[linear response in PBEsol] Lu2RuTl (P4/mmm): electron-phonon coupling λ = 0.28
[r2SCAN+rVV10] LuHI (R-3m): volume = 22 Å³ per atom